Computed values

PBEsol+D3 run on tetragonal In₂Ga₂PAs₃ [P4̄m2, No. 115], gallium-site lead (Pb_Ga), substituted fraction x = 1/8 (remark: doubtful: it includes the strain energy of another functional's geometry) finished: substitution energy = 1.39 eV
HSE06 run on BaPdCuGa2 [P4/nmm], (110) surface, 8.7 Å film finished: DOS within ~0.2 eV of EF = 0.441 states/eV per atom
RS-DDH run on Gd2Mo3O12 [P-421m], Cl substituting for O (site 3 of 4), 1 in 24 finished: calculated E_LUMO − E_HOMO = 3.333 eV, cell spin magnetic moment = 29 μ_B, largest atomic spin magnetic moment = 6.935 μ_B
HSE06 run on CsNaPbF6 [P312], neutral F interstitial, 27-atom cell, from the pure elements finished: formation energy E_f = 0.70 eV
r2SCAN run on (112̄0) trigonal CoAg surface [P3m1, No. 156], 4.0 Å slab finished: surface energy per unit area = 1.39 J m⁻²
r²SCAN+SOC run on tetragonal Ti₅In₂Sb [I4/mmm, No. 139] (remark: doubtful: it includes the strain energy of another functional's geometry) finished: formation energy per atom = -0.36 eV/atom
r²SCAN+D3(BJ)-ATM run on trigonal HfSn₂Se₆ [P3̄m1, No. 164], neutral antisite selenium on the tin sublattice (Se_Sn), 36-atom supercell, referenced to the pure elements (remark: doubtful: it includes the strain energy of another functional's geometry) finished: formation energy E_f = 1.98 eV
PBEsol run on cubic TaGe [P2₁3, No. 198] finished: DOS within ~0.2 eV of EF = 0.354 states/eV per atom
r²SCAN+rVV10 run on (101̄0) rhombohedral Sc₄CoPd₂Zn surface [R3̄m, No. 166], 4.0 Å slab finished: surface energy per unit area = 1.70 J m⁻²
PBEsol run on BaCu4As2 [R-3m], neutral Ba vacancy, 28-atom cell, from the pure elements finished: formation energy E_f = 2.67 eV
MACE-MPA-0 (machine-learned potential) run on triclinic NaScAsPO₇ [P1, No. 1] finished: compression modulus = 97 GPa
LDA run on monoclinic Sc₂CuSe [P2₁/m, No. 11], selenium-site nitrogen (N_Se), substituted fraction x = 1/8 finished: DOS within ~0.4 eV of EF = 0.721 states/eV per atom
EAM (force field) run on (110) orthorhombic AuCu₃ surface [Pmmm, No. 47], 4.3 Å slab finished: surface energy per unit area = 1.34 J m⁻²
r2SCAN run on cubic Zr₂AgS₄ [Fd3̄m, No. 227], sulfur-site nitrogen (N_S), substituted fraction x = 1/32 finished: a = 10.68 Å, ⟨d⟩ from the doped site to its 4 NNs = 2.161 Å, volume change per atom = -1.226 %
HSE06 run on trigonal Nb₂Si₃C₅ [P3m1, No. 156], silicon-site antimony (Sb_Si) (site 3 of 3), Sb doping level: 16.7% finished: DOS within ~0.4 eV of EF = 0.216 states/eV per atom
BLYP run on (110) orthorhombic CoNi₃Al₃ surface [Imm2, No. 44], 10.5 Å slab (remark: doubtful: it includes the strain energy of another functional's geometry) finished: surface energy per unit area = 0.81 J m⁻²
LDA run on trigonal NbMo₂Se₂Te₄ [P3m1, No. 156] finished: DOS within ~0.4 eV of EF = 0.484 states/eV per atom
GAM run on rhombohedral tetraaluminium tricarbide [R3̄m, No. 166], aluminum-site lithium (Li_Al) (site 2 of 2), substituted fraction x = 1/16 (remark: doubtful: the moment doesn't fit the electron count, so bands are partly filled on this k-mesh) finished: cell spin magnetic moment = 0.775 μ_B, largest atomic spin magnetic moment = 0.204 μ_B
r²SCAN+rVV10 run on FePd₂O₆, neutral antisite palladium on the iron sublattice (Pd_Fe) in a sheet, supercell of 36 atoms finished: cell spin magnetic moment = 12 μ_B
PBEsol run on (100) tetragonal FeRhNi₂ surface [I4/mmm, No. 139], 5.3 Å slab finished: net magnetic moment μ = 1.27 μB/atom
TASK run on (100) tetragonal BaAuAgGe₂ surface [I4̄m2, No. 119], 6.9 Å slab finished: DOS within ~0.2 eV of EF = 0.428 states/eV per atom
HSE06 run on cubic MgZrIrCo [F4̄3m, No. 216], cobalt-site platinum (Pt_Co), substituted fraction x = 1/8 finished: DOS within ~0.4 eV of EF = 0.355 states/eV per atom, spin polarization ratio near the Fermi energy = -0.42 %, largest atomic spin magnetic moment = 1.641 μ_B
vdW-DF-cx run on orthorhombic Pb₈Se₃S₃Te₂ [F222, No. 22] (remark: doubtful: it includes the strain energy of another functional's geometry) finished: alloy formation enthalpy from the Fmmm parent compounds Pb₄Se₃Te and Pb₄S₃Te = 14.02 meV per atom
r2SCAN run on SnGe2STe2 [Pm], As substituting for S (next to 4 Ge and 2 Sn), 1 in 4 finished: calculated E_LUMO − E_HOMO = 0.000 eV
optPBE-vdW run on hexagonal Co₅Ge₃ [P6₃/mcm, No. 193], germanium-site lead (Pb_Ge), substituted fraction x = 1/12 finished: DOS within ~0.4 eV of EF = 1.000 states/eV per atom, spin polarization ratio near the Fermi energy = -50.50 %, cell spin magnetic moment = 14.68 μ_B, largest atomic spin magnetic moment = 1.116 μ_B
LDA run on tetragonal Sc₂ZrGa₉ [P4/mmm, No. 123] finished: DOS within ~0.4 eV of EF = 0.391 states/eV per atom
HSE06+D3(BJ) run on monoclinic InSbS [C2/m, No. 12], sulfur-site oxygen (O_S), substituted fraction x = 1/12 finished: calculated largest Eg near the Fermi energy = 1.364 eV, calculated E_LUMO − E_HOMO = 1.364 eV
BEEF-vdW run on tetragonal Sr₂Ir₃PtGa₄ [P4̄m2, No. 115], gallium-site aluminum (Al_Ga) (site 1 of 3), substituted fraction x = 1/16 finished: DOS within ~0.4 eV of EF = 0.381 states/eV per atom
PBEsol+DMFT run on trigonal PtSnMoS₆ [P312, No. 149], atomically thin sheet, thickness 1 layer finished: long-time d-shell moment in the paramagnet (maximum over sites) = 0.397 μ_B, highest instantaneous on-site magnetic moment of the d electrons = 1.904 μ_B
OFR2 run on tetragonal Ca₅Mg₄Al [P4/mmm, No. 123], neutral calcium-site vacancy (V_Ca) (site 1 of 3), 40-atom supercell, referenced to the pure elements (remark: doubtful: it includes the strain energy of another functional's geometry) finished: formation energy E_f = 1.40 eV
HSE06 run on tetragonal silver gallium ditelluride [I4̄2d, No. 122], silver-site niobium (Nb_Ag), Nb doping level: 25% finished: calculated largest Eg near the Fermi energy = 0.346 eV, calculated E_LUMO − E_HOMO = 0.157 eV [experimental value: undoped AgGaTe2 (chalcopyrite, I-42d): band gap 1.32 eV (298 K, direct)]
PBEsol+SOC run on tetragonal SmPt₂Ge₂ [P4/nmm, No. 129] finished: net magnetic moment μ = 1.14 μB/atom